Computed values

crystal, case, theory, remark, result
*CCHCHCO + *O → *CCCHCO + *OH on Mo(110), -, harmonic transition-state theory on rev-vdW-DF2, this method missed its lab check on barriers, "log10 k_fwd (s⁻¹ per site, unit coverages) at 200 °C -7.3; log10 k_fwd (s⁻¹ per site, unit coverages) at 300 °C -3.7; log10 k_fwd (s⁻¹ per site, unit coverages) at 400 °C -1.2; log10 of the reverse rate coefficient in s⁻¹ per surface site at 300 °C, for unit coverages of the reacting species 5.8"
reaction Ru(CH3NC(CH2)NCH3)(Me-amd)(CO)2* → Ru(Me-amd)(CO)2* + CH3NC(CH2)NCH3* on Ru(10-11), "Me-amd: N,N'-dimethylacetamidinate", harmonic transition-state theory on r²SCAN+rVV10//rev-vdW-DF2, the same calculation in rev-vdW-DF2 missed its lab check on barriers, "decadic logarithm of the forward rate coefficient in s⁻¹ at 200 °C 6.0; decadic logarithm of the forward rate coefficient in s⁻¹ at 300 °C 7.3; decadic logarithm of the forward rate coefficient in s⁻¹ at 400 °C 8.3; log10 of the reverse rate coefficient in s⁻¹ per surface site at 300 °C, for unit coverages of the reacting species -1.0"